Calculations on the reaction O-H* + Hf(MeCp)2Me(OMe) → O-Hf(MeCp)2Me* + MeOH (Hf(MeCp)2Me(OMe) = methoxo(methyl)bis(methylcyclopentadienyl)hafnium) at a full inhibitor layer of (dimethylamino)trimethylsilane (bound by SiMe3(NMe2) + H* → SiC3H9* + C2H7N; 2.8 per nm²) on amorphous SiO$_2$ film surface with an areal OH density of 4.1/nm² (1.45 nm² cell) with optB88-vdW//r2SCAN+rVV10 (remark: not checked against measurements; a higher saddle may lie on the way; one patch of a glass that a learned potential made; the slab has a lower form) yield a transition-state energy relative to the separated reactants of 2.15 eV, a barrier height measured from the adsorbed state of 3.12 eV and an increase in TS energy caused by the inhibitor, relative to the uninhibited surface, each at its best site of 3.32 eV.
With HSE06-D3(BJ)//r2SCAN+rVV10, we obtain for the reaction N-H* + MoO2Cl2 → N-MoO2Cl* + HCl at a full inhibitor layer of pinacolborane (bound by HBpin + H* → BC6H12O2* + H2; 1.7 per nm²), less one molecule per cell, on a-Si$_3$N$_4$ with 4.3 NH$_2$/nm² and 4.3 NH/nm² (1.16 nm² cell) (remark: not checked against measurements; its edge-sharing tetrahedra may be unusually reactive; one patch of a glass that a learned potential made; the slab has a lower form) a transition-state energy relative to the separated reactants of -0.41 eV, a barrier height measured from the adsorbed state of 1.30 eV, a reaction energy to the adsorbed products, relative to the separated reactants of -0.80 eV and a reaction energy from the separated reactants to the separated products of -0.30 eV.
Calculations on the reaction Ru(tmm)(CO)3 → C7H5O3Ru* + H* (by C-H scission; Ru(tmm)(CO)3 = tricarbonyl(trimethylenemethane)ruthenium) at a full inhibitor layer of ethanol (bound by EtOH → C2H5O* + ½ H2; 5.7 per nm²) on bare Ru(0001) (1.57 nm² cell) with optB88-vdW//r2SCAN+rVV10 (remark: not checked against measurements; an unconfirmed saddle; the inhibitors move aside, over an unknown barrier) yield a transition-state energy relative to the separated reactants of 0.83 eV, a barrier height measured from the adsorbed state of 1.40 eV and an increase in TS energy caused by the inhibitor, relative to the uninhibited surface, each at its best site of 3.55 eV.